First-principles data

Formula & Space group & System & Theory & Result \\
\hline
monoclinic AuCl$_3$ & P2$_1$/c, monoclinic & at p = 2 GPa & r2SCAN+D3(BJ) & d$_{max}$ from Au to its first coordination shell 2.346 Å; relative volume variation -10.04 % \\
orthorhombic Au$_2$In$_3$Sb$_2$ & Fmm2, orthorhombic & - & PBEsol & d$_{max}$ from Au to its first coordination shell 3.329 Å \\